Formula, Symmetry, Theory, Resistivity ρ at 300 K [uOhm cm]
hexagonal AgTaS2, P63/mmc, PBEsol, 137.7
B2 TiOs, Pm-3m, PBEsol, 3.9